Calculated properties

At the r2SCAN meta-GGA level, LiRh (P-6m2) (remark: the magnetic order is undecided) shows a net magnetization of 0.00 μ_B/atom.

At the r2SCAN meta-GGA level, CaThTe3 (C2/m) shows a net magnetization of 0.00 μ_B/atom.

According to r2SCAN meta-GGA, MgTaN2 (R-3m) has a net magnetization of 0.00 μ_B/atom.

According to r2SCAN+rVV10, CoSbTe (P2_1/c) has a net magnetization of 0.00 μ_B/atom.

At the r2SCAN meta-GGA level, SrNb2O3(PO4)2 (R32) shows a net magnetization of 0.00 μ_B/atom.

At the r2SCAN meta-GGA level, LaPdSb (P6_3mc) shows a net magnetization of 0.00 μ_B/atom.

According to r2SCAN+rVV10, ZrGaP (P4/nmm) has a net magnetization of 0.00 μ_B/atom.

According to r2SCAN meta-GGA, TiMoGeC (P3m1) has a net magnetization of 0.00 μ_B/atom.

According to r2SCAN meta-GGA, MgIrSb (F-43m) has a net magnetization of 0.00 μ_B/atom.

According to r2SCAN+rVV10, TlZrTe2 (R3m) has a net magnetization of 0.00 μ_B/atom.

At the r2SCAN+rVV10 level, ZrSnBr6 (P312) shows a net magnetization of 0.00 μ_B/atom.

According to r2SCAN meta-GGA, GdLu2Cd3 (Cmmm) has a net magnetization of 1.32 μ_B/atom.

At the r2SCAN meta-GGA level, Sm3CF5 (R3m) (remark: 4f moments left out) shows a net magnetization of 0.00 μ_B/atom.

At the r2SCAN+rVV10 level, Cu3NbTe2S2 (Cmm2) shows a net magnetization of 0.00 μ_B/atom.

At the r2SCAN meta-GGA level, BaAlO(BO3) (Cccm) shows a net magnetization of 0.00 μ_B/atom.

At the DFT (PBE) level, LaRu4B4 (P4_2/n) shows a net magnetization of 0.00 μ_B/atom.

At the DFT (PBE) level, CuAl2-type dimolybdenum boride shows a net magnetization of 0.00 μ_B/atom.

At the r2SCAN+rVV10 level, K2HfI6 (R-3) shows a net magnetization of 0.00 μ_B/atom.

According to r2SCAN+rVV10, BaSc2Te4 (Pnma) has a net magnetization of 0.00 μ_B/atom.

According to r2SCAN+rVV10, Cs6PdAu2 (P-31m) has a net magnetization of 0.07 μ_B/atom.

According to r2SCAN meta-GGA, LaErO3 (Pnma) (remark: 4f moments left out) has a net magnetization of 0.00 μ_B/atom.

At the r2SCAN meta-GGA level, AcNiGe2 (Pmmn) shows a net magnetization of 0.00 μ_B/atom.

At the r2SCAN meta-GGA level, Dy5Pd2In (P212121) (remark: 4f moments left out) shows a net magnetization of 0.00 μ_B/atom.

At the r2SCAN meta-GGA level, MgPtIn (P-62m) shows a net magnetization of 0.00 μ_B/atom.